Calculated properties

formula  symmetry  method  remark  mixing enthalpy with respect to P3m1 Ga5Al3N3As5 and P3m1 Ga5Al3N3Sb5 [meV per atom]
Al3 As4 Ga5 N3 Sb1  P3m1  GGA-PBE  doubtful: it includes the strain energy of another functional's geometry  15.19